We ran ωB97M-V/C-PCM//B3LYP-D4 on the wet-etch step in which aqueous F⁻ together with NH₄⁺ breaks the Si-Ge bond of Si(GeH₃)(OH)₂-GeH₃ (cluster model for SiGe) (associative route in 1 M pre-associated etchant with 3 extra explicit solvent waters) (remark: this method missed its lab check; the change with temperature is unreliable; ωB97M-V's barriers for Ge and SiGe are far above those from measured etch rates) and found that its lg(k/s⁻¹) per bond from Eyring theory at 80 °C and c(preassociated etchant) = 1 mol/L is 6.7.

When an In atom (bonded to 5 O at 2.09 to 2.26 Å) in amorphous oxide with a metal composition of In:Ga:Zn = 3:1:2 (defect-free quenched configuration #6) is calculated with r²SCAN with semicore states (remark: such values missed their lab check, which had only other elements; a learned potential made the glass), the ¹¹⁵In quadrupole coupling C_Q (eQV_zz/h) is -256 MHz.

We ran HSE06-D3(BJ)//r²SCAN+rVV10 on the etch step (*Si)3Si• + Cl2(g) → (*Si)3SiCl + Cl(g) (the dangling bond taking Cl from Cl2) on Si(111), with one H on each top Si atom (1.15 nm² cell) (remark: not checked against measurements; other bonds change too; without the halogen atom's spin-orbit coupling) and found that its net energy change from isolated reactants to isolated products is -1.67 eV and its energy change on forming the adsorbed products from the separated reactants is -3.22 eV.

When the IrH₂ + Cl⁺ + 2e⁻ channel in the electron ionization of gas-phase IrH₂Cl is calculated with PBE0-D3(BJ)//ωB97X-D3(BJ) (remark: not checked against measurements), the thermochemical threshold Eth(0 K) is 16.40 eV.

When Pt(MeCp)Me3 adsorbed on hydroxylated hexagonal La2O3(0001), with 10.0 OH per nm² (adsorbed as the whole molecule, 0.83 per square nanometre) is calculated with r²SCAN+rVV10 (remark: one of several forms of this termination; the surface is metastable, as it has a lower form), the Q_Bader(adsorbate), net is -0.02 e and the vacuum-level change caused by the adsorbate is -0.10 eV.

When the reaction Mo(C6H6)2 → C12H11Mo* + H* (by C-H scission) on bare Mo(110) (1.12 nm² cell, gas at 10 Pa) is calculated with transition-state theory on optB88-vdW//r²SCAN+rVV10 (remark: r2SCAN+rVV10 missed its lab check on sticking probabilities; a structure isn't fully relaxed; crowded by its periodic images), the log10 of the reactive sticking probability at 250 °C is 0.0.

We ran r²SCAN+rVV10 on the nonpolar orthorhombic Pbcn polymorph of Hf₀.₅Zr₀.₅O₂ at an Be cation fraction of 3.12% and a compensating O-vacancy site fraction of 1.56% (zero external stress, random alloy modelled by one Zr₁₆Hf₁₅BeO₆₃ SQS) and found that its O effective coordination number is 2.8 and its average bond distance of O to its bonded neighbors is 2.061 Å.

We ran GGA-PBEsol on polar Pca2₁ ZrO₂ containing Sr on 3.12% of cation sites together with compensating O-site vacancies on 1.56% of O sites ((001) film, +1% biaxial strain, Zr₃₁SrO₆₃ SQS cell, homogeneous polarization switching via the tetragonal phase) (remark: not checked against measurements; the tetragonal structure is distorted) and found that its end-point energy difference of the switching path (final minus initial) at fixed dopant arrangement is 19.6 meV per formula unit and its spontaneous polarization Ps (half the switched charge along c) is 45.7 μC cm⁻².

We ran ωB97M-V with measured sublimation enthalpies and rev-vdW-DF2's formation energy of the solid on the reaction 1/2 [NiCl2]2(g) + 8 SiH2Cl2(g) → NiSi2(s) + 6 SiHCl3(g) + 5 H2(g) (remark: this method missed its lab check) and found that its heat of reaction at 298 K (ΔH) is -3.77 eV.

We ran r²SCAN+rVV10 on a rearranged form of amorphous Si3N4 with F and NH, after replacing 2.6 N per nm² by 3 F each (surface unit cell of 1.16 nm²) (remark: a rebuilt layer, which a real surface needn't reach; one patch of a glass that a learned potential made) and found that its Bader charge before modification (mean), lifted surface Si bonded to 3 added F is 3.19 e, its mean net Bader charge after modification, lifted surface Si atoms bonded to 3 added F atoms is 3.35 e, its average length of the intact Si–N back bonds before surface modification (lifted surface Si bonded to 3 added F) is 1.721 Å and its mean bond length after surface treatment for the retained back bonds to nitrogen of a lifted surface silicon atom binding 3 added F is 1.702 Å.

We ran transition-state theory on r²SCAN+rVV10 on the reaction MoH(C5H5)2* + H2 → MoH2(C5H5)2* + H* (with that H on an atom that held the fragment) on amorphous SiO2 with 4.1 OH per nm², carrying the product of O-H* + MoCp2H2 → O-MoH(C5H5)2* + H2 (1.45 nm² cell, gas at 10 Pa) (remark: not checked against measurements; an approximate top, which may be no true saddle; one patch of a glass that a learned potential made; the precursor's own reaction is doubtful; the slab has a lower form) and found that its Arrhenius Ea of the reaction from the adsorbed state at 250 °C is 1.22 eV, its base-10 logarithm of the Arrhenius A factor for reaction from the adsorbed precursor state in s⁻¹ at 250 °C is 11.6, its log10[k(250 °C)/s⁻¹] for the adsorbed precursor state reacting is -0.1 and its log10 of the one-way (forward) rate per site in s⁻¹ at 250 °C, with no reverse reaction is -7.6.

When P42/nmc tetragonal ZrO₂, Al on 6.25% of cation sites, compensating O vacancies on 1.56% of O sites (film constrained in plane to the (111) net of the polar phase, biaxially strained by +3%, own lowest-energy orientation, alloy modeled by one Zr₃₀Al₂O₆₃ SQS) is calculated with r²SCAN (remark: not checked against measurements; the tetragonal cell is distorted, and is tetragonal only on average), the mean high-frequency relative permittivity is 4.86.